Computed values

According to BEEF-vdW on rescaled rev-vdW-DF2 geometries, Mg in place of one Si atom 2.6 Å below the Si/Ti-terminated Ti5Si3(0001) surface (remark: the same calculation in rev-vdW-DF2 missed its lab check on pure metals; run without spin, though it may be magnetic; reference state: run without spin, though it may be magnetic) has an E_segr from a like site at 5.1 Å depth to this site (negative if exothermic) of -0.16 eV. At the PBEsol on r²SCAN geometries level, Pt replacing Nb at the peak of the γ-surface path for a 1/2[1-11] displacement on (110) in Nb in Im-3m (remark: not checked against measurements) shows a segregation energy at the site closest to the fault plane (negative = bound) of 0.296 eV and a segregation energy at the lowest-energy site near the fault (negative = bound) of 0.056 eV. At the r²SCAN (VASP) level, Li interstitial at the (111) ISF in AlN in F-43m (q = +1) (remark: not checked against measurements; uncertain by about 0.02 eV from the potential step across the fault) shows a minimum segregation energy over sites in the planar fault, for the side of the polar fault on which the defect has the lower energy, negative if bound to the fault of 0.508 eV and a dopant segregation energy at the most favorable site near the fault, taken from the side of the polar fault with the lower dopant energy, negative values meaning segregation is favored of 0.001 eV. According to RPBE on r²SCAN geometries, substitutional Ag solute on the Hf site at the (0001) deformation fault (I2) in Hf in P6_3/mmc (remark: not checked against measurements) has a segregation energy at the site closest to the fault plane (negative = bound) of -0.239 eV. At the PBEsol on rescaled r²SCAN geometries (VASP) level, substitutional S on the Au site at the (111) intrinsic stacking fault in Au in Fm-3m (remark: not checked against measurements; a lower structure may be missing) shows a segregation energy at the site closest to the fault plane (negative = bound) of -0.047 eV. At the PBEsol on r²SCAN geometries level, substitutional Au solute on the Re site at the (0001) deformation fault (I2) in Re in P6_3/mmc (remark: not checked against measurements) shows a segregation energy at the site closest to the fault plane (negative = bound) of 0.211 eV and a segregation energy at the lowest-energy site near the fault (negative = bound) of 0.034 eV. According to r²SCAN, Os on Ru's site at the coherent twin boundary on (10-11) in Ru in P63/mmc (remark: not checked against measurements) has a ΔE_seg (smaller-volume site in the fault plane, negative = segregation favored) of 0.020 eV. At the RPBE on rescaled rev-vdW-DF2 geometries level, W substituting for one Al atom in the outermost atomic layer of Al-terminated NiAl(100) (remark: the same calculation in rev-vdW-DF2 missed its lab check on pure metals) shows an E_segr from a like site at 5.7 Å depth to this site (negative if exothermic) of 0.17 eV. At the PBEsol on rescaled r²SCAN geometries (VASP) level, substitutional O on the Si site at the (111) extrinsic stacking fault in Si in Fd-3m (q = 0) (remark: not checked against measurements) shows a segregation energy at the site closest to the fault plane (negative = bound) of 0.010 eV and a segregation energy at the lowest-energy site near the fault (negative = bound) of -0.023 eV. At the PBEsol on r²SCAN geometries level, substitutional B solute on the In site at the (0001) deformation fault (I2) in InN in P6_3mc (q = 0) (remark: not checked against measurements; a lower structure may be missing) shows a segregation energy at the site closest to the fault plane (negative = bound) of -0.136 eV and a segregation energy on the site near the fault that is lowest in r2SCAN but not in this method, negative if bound of -0.011 eV. According to r²SCAN+rVV10 on rescaled rev-vdW-DF2 geometries, Nb in place of one Co atom 1.9 Å below the Co/Si-terminated CoSi2(110) surface (Nb relaxes off the site) (remark: the same calculation in rev-vdW-DF2 missed its lab check on pure metals; reference state: metastable, as the impurity lies lower away from the site) has an E_segr from a like site at 3.8 Å depth to this site (negative if exothermic) of -0.93 eV. At the RPBE on rescaled rev-vdW-DF2 geometries level, Ir in place of one Si atom 3.0 Å below the Co/Si-terminated CoSi(100) surface (remark: the same calculation in rev-vdW-DF2 missed its lab check on pure metals) shows an E_segr from a like site at 4.4 Å depth to this site (negative if exothermic) of -0.09 eV. At the RPBE on r²SCAN geometries level, W substituting for Hf at the cation-centred (111) coherent twin boundary in HfN in Fm-3m (remark: not checked against measurements; the reference site may not be converged) shows a segregation energy at the site closest to the fault plane (negative = bound) of 0.193 eV and a segregation energy at the lowest-energy site near the fault (negative = bound) of 0.014 eV. According to RPBE on rescaled rev-vdW-DF2 geometries, Sc-terminated ScSi(010) with one Si atom 2.1 Å below the surface replaced by Sn (in the c < a < b setting) (remark: the same calculation in rev-vdW-DF2 missed its lab check on pure metals; reference state: run without spin, though it may be magnetic) has an E_segr from a like site at 5.4 Å depth to this site (negative if exothermic) of -0.08 eV. At the r²SCAN (VASP) level, substitutional Cl solute on the Se site at the (0001) deformation fault (I2) in CdSe in P6_3mc (q = +1) (remark: not checked against measurements; uncertain by about 0.01 eV from the potential step across the fault) shows a dopant segregation energy at the site closest to the fault plane, taken from the side of the polar fault with the lower dopant energy, negative values meaning segregation is favored of 0.031 eV and a dopant segregation energy at the most favorable site near the fault, taken from the side of the polar fault with the lower dopant energy, negative values meaning segregation is favored of 0.003 eV. According to r²SCAN (VASP), interstitial H at the single Shockley stacking fault (3,1) on (0001) in SiC in P63mc (4H polytype, Zhdanov numbers counted towards the Si face, charge +1) (remark: not checked against measurements; a relaxation didn't converge; uncertain by about 0.005 eV from the potential step across the fault) has a segregation energy at the lowest site near the fault centre, negative if bound, from the lower-energy side of the polar fault of 0.004 eV.